compound	system	method	remark	result
the gas-phase oxidative addition Mo(CO)5 + CH3CH2I → Mo(C2H5)I(CO)5	-	ωB97X-D3(BJ)	a species has a lower, rearranged form	C–I distance in the product (broken bond) 4.90 Å; BO_Mayer(C–I) of the broken bond in the product 0.03; new Mo–C bond length in the product 2.36 Å; Mayer bond order of the new Mo-C bond in the product 0.81; new Mo–I bond length in the product 2.79 Å; Mayer bond order of the new Mo-I bond in the product 0.91
transition state for the oxidative addition reaction PtCl₂(CO) + CH₃CH₂I → Pt(C₂H₅)Cl₂I(CO) in the gas phase	singlet pathway	ωB97X-D3(BJ)	-	d(C–I) of the breaking bond 2.70 Å; C–I Mayer BO (bond being broken) 0.49; length of the forming Pt–C bond 2.45 Å; Mayer bond order of the developing platinum–carbon bond 0.42; length of the forming Pt–I bond 2.54 Å; Mayer bond order of the developing platinum–iodine bond 0.70
the reactant complex of the gas-phase oxidative addition RhCl(PF3)2 + CH3CH2I → Rh(C2H5)ClI(PF3)2	singlet	ωB97X-D3(BJ)	-	r(C–I) of the scissile bond 2.13 Å; MBO(C–I) for the bond broken during the reaction 0.99; Rh–C distance (bond formed in the reaction) 3.79 Å; MBO(Rh–C) for the bond formed during the reaction 0.00; Rh–I distance (bond formed in the reaction) 2.65 Å; MBO(Rh–I) for the bond formed during the reaction 0.55
transition structure of the gas-phase HfI₄ + Si(OCH₃)(OSiH₃)₃ → Hf(OSi(OSiH₃)₃)I3 + CH₃I reaction	singlet path; second reactant: a molecular model of a methoxy group; surface modeled: silica	ωB97X-D3(BJ)	another of the model's groups binds in the highest saddle, which may lie too low	length of the forming C–I bond 2.92 Å; Mayer bond order of the developing carbon–iodine bond 0.45
reactant complex of the gas-phase oxidative addition Ir(MeCp) + CH3CH2I → Ir(C2H5)(MeCp)I	total spin 1	ωB97X-D3(BJ)	-	r(C–I) of the scissile bond 2.14 Å; MBO(C–I) for the bond broken during the reaction 0.97; Ir–C distance (bond formed in the reaction) 3.74 Å; MBO(Ir–C) for the bond formed during the reaction 0.03; Ir–I distance (bond formed in the reaction) 2.54 Å; MBO(Ir–I) for the bond formed during the reaction 0.73
transition state for the oxidative addition reaction Ru(CO)₄ + CH₃CH₂I → Ru(C₂H₅)I(CO)₄ in the gas phase	singlet pathway	ωB97X-D3(BJ)	-	d(C–I) of the breaking bond 2.54 Å; C–I Mayer BO (bond being broken) 0.60; length of the forming Ru–C bond 2.79 Å; Mayer bond order of the developing ruthenium–carbon bond 0.28; length of the forming Ru–I bond 2.75 Å; Mayer bond order of the developing ruthenium–iodine bond 0.64
the transition state of the gas-phase oxidative addition Ru(C2H5)Cp(CO) + CH3CH2I → Ru(C2H5)2CpI(CO)	singlet path	ωB97X-D3(BJ)	-	d(C–I) of the breaking bond 2.48 Å; C–I Mayer BO (bond being broken) 0.61; length of the forming Ru–C bond 2.71 Å; Mayer bond order of the developing ruthenium–carbon bond 0.30; length of the forming Ru–I bond 2.69 Å; Mayer bond order of the developing ruthenium–iodine bond 0.67
the gas-phase oxidative addition W(CO)5 + CH3CH2I → W(C2H5)I(CO)5	-	ωB97X-D3(BJ)	-	C–I distance in the product (broken bond) 4.90 Å; BO_Mayer(C–I) of the broken bond in the product 0.04; new W–C bond length in the product 2.35 Å; Mayer bond order of the new W-C bond in the product 0.76; new W–I bond length in the product 2.79 Å; Mayer bond order of the new W-I bond in the product 0.77
gas-phase reaction of Ru(CO)₄ with CH₃CH₂I giving the oxidative-addition product Ru(C₂H₅)I(CO)₄	-	ωB97X-D3(BJ)	-	C–I distance in the product (broken bond) 3.35 Å; BO_Mayer(C–I) of the broken bond in the product 0.00; new Ru–C bond length in the product 2.18 Å; Mayer bond order of the new Ru-C bond in the product 0.83; new Ru–I bond length in the product 2.69 Å; Mayer bond order of the new Ru-I bond in the product 0.86
gaseous CI2	-	PBE0-D3(BJ)	-	d(C-I), centre to ligand 2.073 Å; q_IAO of the central C -0.48 e; Bader partial charge on the C centre -0.35 e
the reactant complex of the gas-phase oxidative addition Ru(dmbd)(CO)2 + CH3CH2I → Ru(C2H5)(dmbd)I(CO)2	singlet; dmbd: 2,3-dimethylbutadiene	ωB97X-D3(BJ)	-	r(C–I) of the scissile bond 2.13 Å; MBO(C–I) for the bond broken during the reaction 1.00; Ru–C distance (bond formed in the reaction) 3.81 Å; MBO(Ru–C) for the bond formed during the reaction 0.00; Ru–I distance (bond formed in the reaction) 2.68 Å; MBO(Ru–I) for the bond formed during the reaction 0.56
reactant complex of the gas-phase oxidative addition CoCp(CO) + CH3CH2I → Co(C2H5)CpI(CO)	total spin 1	ωB97X-D3(BJ)	-	r(C–I) of the scissile bond 2.13 Å; MBO(C–I) for the bond broken during the reaction 1.02; Co–C distance (bond formed in the reaction) 3.75 Å; MBO(Co–C) for the bond formed during the reaction 0.00; Co–I distance (bond formed in the reaction) 2.71 Å; MBO(Co–I) for the bond formed during the reaction 0.37
the reactant complex of the gas-phase oxidative addition PtCl2(CO)2 + CH3CH2I → Pt(C2H5)Cl2I(CO)2	singlet	ωB97X-D3(BJ)	-	r(C–I) of the scissile bond 2.14 Å; MBO(C–I) for the bond broken during the reaction 1.01; Pt–C distance (bond formed in the reaction) 3.82 Å; MBO(Pt–C) for the bond formed during the reaction 0.00; Pt–I distance (bond formed in the reaction) 3.51 Å; MBO(Pt–I) for the bond formed during the reaction 0.12
transition state of the gas-phase oxidative addition Ru(dmbd)(CO)2 + CH3CH2I → Ru(C2H5)(dmbd)I(CO)2	singlet path; dmbd: 2,3-dimethylbutadiene	ωB97X-D3(BJ)	-	d(C–I) of the breaking bond 2.53 Å; C–I Mayer BO (bond being broken) 0.59; length of the forming Ru–C bond 2.69 Å; Mayer bond order of the developing ruthenium–carbon bond 0.30; length of the forming Ru–I bond 2.76 Å; Mayer bond order of the developing ruthenium–iodine bond 0.58